We ran r²SCAN ΔSCF on r²SCAN+rVV10 geometries on a surface Ti atom (bonded to 5 N, and to 2 C of the adsorbate; 0.1 Å below the adsorbate-free surface's top heavy atom) beside intact adsorbed C2H4 on pristine TiN (100) facet (coverage 0.86 per nm²) (remark: its lab check passed, but had no case like this; its calibration, in a metal, may not carry over) and found that its core-level Ti 2p3/2 binding energy (from the Fermi level, calibrated to one measured line) is 454.79 eV.

We ran PBEsol ΔSCF on r²SCAN+rVV10 geometries on a surface Ti atom (bonded to 8 Si; 0.1 Å below the surface's top heavy atom; one of 8 alike) of bare C54-TiSi2(001) (remark: its lab check passed, but had no case like this; the thin slab distorts; the surface is metastable, as it has a lower form; its calibration, in a metal, may not carry over) and found that its core-level Ti 2p3/2 binding energy (from the Fermi level, calibrated to one measured line) is 453.72 eV.